First-principles data

MACE-MPA-0 (machine-learned potential) run on rhombohedral Ba2PdTe (R-3m, #166) (remark: without LO-TO splitting) finished: ω_max(Γ) = 105 cm⁻¹
DFT-PBEsol run on trigonal Ba2In6Cd (P-3m1, #164) (remark: without LO-TO splitting) finished: ω_max(Γ) = 136 cm⁻¹
hybrid DFT (HSE06) run on tetragonal Mg4LaGe3 (P4/mmm, #123) (remark: without LO-TO splitting) finished: ω_max(Γ) = 302 cm⁻¹
PET-OMat-S (machine-learned potential) run on tetragonal CoAu2Ni2 (I4mm, #107) (remark: without LO-TO splitting) finished: ω_max(Γ) = 245 cm⁻¹
DFT-PBEsol run on tetragonal Al5SiS4 (I4/m, #87) (remark: without LO-TO splitting) finished: ω_max(Γ) = 394 cm⁻¹
PET-OMAD-S (machine-learned potential) run on tetragonal Ru5InAl4 (P4/mmm, #123) (remark: without LO-TO splitting) finished: ω_max(Γ) = 343 cm⁻¹
MACE-MPA-0 (machine-learned potential) run on Sc3O (P6322) (remark: without LO-TO splitting) finished: ω_max(Γ) = 358 cm⁻¹
rVV10 run on triclinic C10H24Cu2N4O8 (P-1, #2), at 1 gigapascals (remark: not the ground state; doubtful: the run may have ended in a false, metastable or unconverged electronic or spin state; without LO-TO splitting) finished: ω_max(Γ) = 3207 cm⁻¹
MACE-MPA-0 (machine-learned potential) run on tetragonal Ba2TiNbO6 (P4/mmm, #123) (remark: without LO-TO splitting) finished: ω_max(Γ) = 464 cm⁻¹
DFT-PBEsol run on InPbI3 (Cmcm) (remark: without LO-TO splitting) finished: ω_max(Γ) = 106 cm⁻¹
MACE-MPA-0 (machine-learned potential) run on TiSi (Cmmm), +0.5% uniaxial strain along [001] (remark: without LO-TO splitting) finished: ω_max(Γ) = 372 cm⁻¹
PET-MAD-S 1.6 (machine-learned potential) run on tetragonal K2NaZnF6 (I4/m, #87) (remark: doubtful; without LO-TO splitting) finished: ω_max(Γ) = 503 cm⁻¹